With optPBE-vdW, we obtain for Al-site Ge in tetragonal Al2 W1 Zn1 [I4/mmm, no. 139] (1 out of 18) an average DOS within approximately ±0.4 eV of the Fermi level of 0.180 states/eV per atom.
Calculations on As-site P in rhombohedral As1 I1 Pb2 [R3m, no. 160] (1 out of 7) with MGGAC yield an average DOS within approximately ±0.4 eV of the Fermi level of 0.062 states/eV per atom.
Calculations on Zr3Cu5 [P4/mmm] with DFT-PBEsol yield an average DOS within approximately ±0.4 eV of the Fermi level of 0.650 states/eV per atom.
With MS-PBEl, we obtain for tetragonal S3 Se1 V8 [I4mm, no. 107] an average DOS within approximately ±0.4 eV of the Fermi level of 0.707 states/eV per atom.
Calculations on neutral antisite Au on the Pd sublattice in trigonal Au3 In3 Pd2 [P31m, no. 157] (calculated in a cell of 24 atoms) with r2SCAN+SOC yield an average DOS within approximately ±0.4 eV of the Fermi level of 0.241 states/eV per atom.
Calculations on Nb-site Mo (3-fold site) in rhombohedral C3 Hf1 Nb2 W1 [R3m, no. 160] (1 out of 14) with HISS yield an average DOS within approximately ±0.4 eV of the Fermi level of 0.169 states/eV per atom.
With DFT-HSE06, we obtain for In-site Ge in cubic In1 Nb6 Ta1 [Pm-3, no. 200] (1 out of 4) an average DOS within approximately ±0.4 eV of the Fermi level of 0.691 states/eV per atom.
Calculations on Ta3S4 [P63/m] with DFT-HSE06 yield an average DOS within approximately ±0.4 eV of the Fermi level of 0.275 states/eV per atom.
Calculations on monoclinic Mo5 V4 [C2/m, no. 12] with DFT-PBEsol yield an average DOS within approximately ±0.4 eV of the Fermi level of 0.681 states/eV per atom.
Calculations on In-site Mg (site 5 of 5) in rhombohedral Al2 As4 In5 N3 [R3m, no. 160] (1 out of 15) with DFT-PBEsol yield an average DOS within approximately ±0.4 eV of the Fermi level of 0.100 states/eV per atom.
Calculations on Pb-site Sn in hexagonal La5 Pb3 Sb1 [P6$_3$/mcm, no. 193] (doped with 16.7% tin) with vdW-DF3-opt1 yield an average DOS within approximately ±0.4 eV of the Fermi level of 0.872 states/eV per atom.
With r2SCAN+SOC, we obtain for rhombohedral Ag4 Ge1 Sb3 Te8 [R-3m, no. 166] an average DOS within approximately ±0.4 eV of the Fermi level of 0.275 states/eV per atom.
Calculations on N-site C in tetragonal Cl1 N1 U1 [P4/nmm, no. 129] (1 out of 8) with PBEsol+U+SOC (remark: doubtful) yield an average DOS within approximately ±0.4 eV of the Fermi level of 0.071 states/eV per atom.
With DFT-r2SCAN, we obtain for orthorhombic Co1 Y3 [Pnma, no. 62] an average DOS within approximately ±0.4 eV of the Fermi level of 1.069 states/eV per atom.
Calculations on Pt-site Hf (site 2 of 2) in trigonal Pt3 Te8 V1 [P-3m1, no. 164] (1 out of 9) with r2SCAN+D3(BJ) yield an average DOS within approximately ±0.4 eV of the Fermi level of 0.452 states/eV per atom, a spin polarisation in the vicinity of the Fermi level of 39.51 %, a M$_{tot}$ per cell of 5.393 μ_B and a maximum atom-resolved spin moment of 2.134 μ_B.
Calculations on Sc-site Zr in C14 Laves phase ScTc$_2$ (1 out of 12) with r2SCAN+SOC yield an average DOS within approximately ±0.4 eV of the Fermi level of 0.849 states/eV per atom.